r²SCAN+rVV10 gives NbMnTe (space group F-43m) a bulk modulus K of 179 GPa.
the Bethe-Salpeter equation for an X-ray absorption spectrum (on r²SCAN's bands) predicts that PH2F3 (space group Imm2) has a BSE absorption cross-section at the first P K-edge peak of 0.51 Mb.
Boltzmann equation in PET-MAD, on a structure that the potential relaxed and DFT didn't predicts that Hf2ON2 (space group P-3c1) (temperature: 300) has an average κ_L at 300 K (MLIP, BTE) of 10.48 W/m·K, an orientation-averaged phonon thermal conductivity at 300 K excluding phonon-isotope scattering (BTE with MLIP force constants) of 10.78 W/m·K, a MLIP-BTE average phonon linewidth normalized by frequency at 300 K of 1.57 %, an off-diagonal fraction κ_OD/κ_L at 300 K (phonon Boltzmann transport, MLFF) of 5.26 %, a fraction of the scattering of heat-carrying phonons arising from four-phonon (4ph) processes at 300 K in a Boltzmann transport calculation with a machine learning interatomic potential (MLIP) of 4.5 % and a cutoff MFP giving half of the total lattice thermal conductivity at 300 K by the BTE with a machine-learned force field of 86.8 nm.
HSE predicts that HfNbO3N (space group P21) (remark: without LO-TO splitting) has a maximum zone-center phonon frequency (no LO-TO splitting) of 810 1/cm.